Computed values

| crystal | system | functional | remark | result |
|---|---|---|---|---|
| underdense amorphous InGaZnO$_{4}$ of density 5.53 g/cm³ | In atom (bonded to 6 O at 2.08 to 2.36 Å), sample 8, generated by quenching, no defect introduced | HSE06 on r2SCAN geometries | such values missed their lab check, which had only other elements; a learned potential made the glass | ¹¹⁵In C_Q -163 MHz |
| hydroxylated α-cristobalite SiO$_{2}$(101) (single silanols, 4.9 OH/nm²) | band of the rock of CH3 bonded to C (the 2nd highest in wavenumber of 3 such; 2 modes per cell) at the reacting site after the step O-H* + Hf(NEtMe)4 → O-Hf(NEtMe)3* + HNEtMe, 1.6 nm² per periodic cell | r2SCAN+rVV10 | such values missed their lab check in r2SCAN+rVV10; the product may have lower forms | ν̃_harm of the band's lowest-wavenumber component 889 cm-1; maximum harmonic wavenumber among the band's modes 899 cm-1 |